Computed values

Task: estimate the SevenNet-0 (machine-learned potential) result for AgAu2In (P4/mmm) (remark: doubtful: the cell and its end members may not have kept one structure).
Answer: alloy formation enthalpy from the Pm-3m parent compounds Ag3In and Au3In -37.15 meV atom⁻¹